{"compound": "ZrTi4Ir", "space_group": "C2/m", "system": "Ag substituting for Ti (13-fold site), 1 in 24", "method": "BEEF-vdW", "DOS within ~0.4 eV of EF [states/eV per atom]": 1.187}
{"compound": "Zr2Hf6CN7", "space_group": "Pmmm, orthorhombic", "system": "O replacing N (O_N) (site 5 of 5), 1 out of 14", "method": "TASK", "DOS within ~0.4 eV of EF [states/eV per atom]": 0.263}
{"compound": "Hf2Fe3Al", "space_group": "P63/mmc", "system": "Sc substituting for Hf, 1 in 12", "method": "PBEsol", "DOS within ~0.4 eV of EF [states/eV per atom]": 0.668, "spin polarisation in the vicinity of the Fermi level [%]": 3.14, "total magnetic moment per cell [μ_B]": 19.73, "largest single-site spin moment (m_max) [μ_B]": 1.434}
{"compound": "Sc2ZrCoCu2Al3", "space_group": "Amm2", "method": "N12", "DOS within ~0.4 eV of EF [states/eV per atom]": 0.891}
{"compound": "Cu4Ni5Co", "space_group": "P4/mmm, tetragonal", "system": "Zn replacing Cu (Zn_Cu) (site 2 of 2), with 25% zinc", "method": "OFR2", "DOS within ~0.4 eV of EF [states/eV per atom]": 0.998, "spin polarisation in the vicinity of the Fermi level [%]": -27.41, "total magnetic moment per cell [μ_B]": 2.976, "largest single-site spin moment (m_max) [μ_B]": 1.770}
{"compound": "PdBaGeSi2", "space_group": "I4mm, tetragonal", "method": "PBEsol", "DOS within ~0.4 eV of EF [states/eV per atom]": 0.329}
{"compound": "In3Au2Sb", "space_group": "P-4m2, tetragonal", "method": "OFR2", "DOS within ~0.4 eV of EF [states/eV per atom]": 0.372}
{"compound": "Ir6ScSi4", "space_group": "P-6m2, hexagonal", "system": "As replacing Si (As_Si) (6-fold site), 1 out of 12", "method": "HSE06", "DOS within ~0.4 eV of EF [states/eV per atom]": 0.211}
{"compound": "niobium monosulfide", "space_group": "P-3m1, trigonal", "system": "Na replacing Nb (Na_Nb), 1 out of 18", "method": "r2SCAN+D3(BJ)-ATM+SOC", "DOS within ~0.4 eV of EF [states/eV per atom]": 0.546}
{"compound": "Ru2SrP2", "space_group": "I4/mmm, tetragonal", "method": "r2SCAN+rVV10", "DOS within ~0.4 eV of EF [states/eV per atom]": 0.321}
{"compound": "W3NbSe7Te", "space_group": "P3m1, trigonal", "system": "Bi replacing W (Bi_W) (site 1 of 3), 1 out of 9", "method": "HSE06+D3(BJ)", "DOS within ~0.4 eV of EF [states/eV per atom]": 0.252}
{"compound": "Pd5Pt4Ge4", "space_group": "P-1, triclinic", "method": "HISS", "DOS within ~0.4 eV of EF [states/eV per atom]": 0.234}
{"compound": "AlNb2C MAX phase", "space_group": "P63/mmc, hexagonal", "system": "Cr replacing Al (Cr_Al), 1 out of 8", "method": "HSE12s", "DOS within ~0.4 eV of EF [states/eV per atom]": 0.335, "spin polarisation in the vicinity of the Fermi level [%]": 5.63, "total magnetic moment per cell [μ_B]": 3.397, "largest single-site spin moment (m_max) [μ_B]": 4.048}
{"compound": "Al4Cr3", "space_group": "I4/mmm, tetragonal", "method": "HSE06", "DOS within ~0.4 eV of EF [states/eV per atom]": 0.266, "spin polarisation in the vicinity of the Fermi level [%]": -21.90, "largest single-site spin moment (m_max) [μ_B]": 2.477}
{"compound": "Sc4SnSe2S", "space_group": "Imma", "method": "HSE06", "DOS within ~0.4 eV of EF [states/eV per atom]": 0.350, "excess enthalpy over a mechanical mixture of Cmmm Sc4SnSe3 and Cmmm Sc4SnS3 [meV/atom]": 19.47}
{"compound": "Sr2In", "space_group": "P31m", "method": "PBEsol", "DOS within ~0.4 eV of EF [states/eV per atom]": 0.944}